| crystal | symmetry | system | theory | In-P bond length (most elongated bond of this type) under a tensile strain of 12.5% [Å] | In-P bond length (most elongated bond of this type) under a tensile strain of 15% [Å] | In-P bond length (most elongated bond of this type) under a tensile strain of 17.5% [Å] | In-P bond length (most elongated bond of this type) under a tensile strain of 18.8% [Å] | In-P bond length (most elongated bond of this type) under a tensile strain of 20% [Å] |
|---|---|---|---|---|---|---|---|---|
| indium(III) phosphide | F-43m, no. 216 | ordered alloy with Si substituting for 1 of 8 P atoms, neutral In8P7Si supercell, space group F-43m, uniaxial tension along [111], all other stress components relaxed | r²SCAN | 2.812 | 2.903 | 3.045 | 3.116 | 3.412 |